## Zn$_{2}$AsCl (I$\bar{4}$2d), Li dopant on a Zn site (Li$_\text{Zn}$)
derived from HSE06, and from the study of a defect (r²SCAN+rVV10, against HSE06's band edges, with one trapped carrier's self-interaction removed) results
ΔE between dopant acceptor level E$_{A}$ and nearest band edge: 1.10 eV

## Y5Ir2O12 (C2/m)
DFT-r2SCAN results
formation enthalpy: -2.87 eV/atom

## calcium ferrite-type magnesium aluminum oxide
DFT-r2SCAN results
crystallographic density D$_{x}$: 3.95 g/cm³
energy above the lowest-energy combination of other phases: 90 meV per atom
energy of cohesion: 6.06 eV/atom
observed: MgAl2O4 (Fd-3m): density 3.6 g/cm³, cohesive energy 6.101 eV per atom

## Cs2SrBr4 (Cmce)
DFT-r2SCAN results
magnetization M: 0.00 μB/atom

## Mg$_{2}$Ni$_{3}$Cu(02$\bar{2}$1) slab (R$\bar{3}$m), treated as non-magnetic
DFT-r2SCAN results
vacuum work function: 4.17 eV

## Au$_{3}$AsS$_{3}$ (R3c)
DFT-r2SCAN results
formation enthalpy: -0.12 eV/atom

## Co$_{7}$NiGe$_{16}$ (Fm$\bar{3}$m)
DFT-r2SCAN results
compression modulus: 139 GPa

## CaCu$_{5}$V$_{2}$O$_{12}$ (P2$_{1}$/m)
DFT-r2SCAN results
atomic volume: 11.5 Å3/atom

## SrCu2SiSe4 (C2)
r²SCANh results
magnetization M: 0.00 μB/atom

## Ba$_{2}$CaB$_{2}$N$_{4}$ (P2$_{1}$/c)
DFT-HSE06 results
calculated band gap in the presence of spin-orbit coupling: 3.59 eV

## AIS (R$\bar{3}$m)
DFT-r2SCAN results
formation enthalpy: -0.53 eV/atom

## V$_{2}$WRe$_{4}$Al(114) slab (I4/mmm)
DFT-r2SCAN results
vacuum work function: 4.93 eV

## Ba3BiAs3 (P213)
DFT-HSE06 results
calculated bandgap: 1.47 eV

## Ac5Ni6Rh4B10C5 (I4/mmm)
DFT-r2SCAN results
magnetization M: 0.00 μB/atom

## HfW2O8 (C2/c)
DFT-r2SCAN results
compression modulus: 68 GPa
observed: HfW2O8 (α, P213): bulk modulus 69 GPa (298 K)

## YNiSi (P63/mmc)
DFT-r2SCAN results
compression modulus: 113 GPa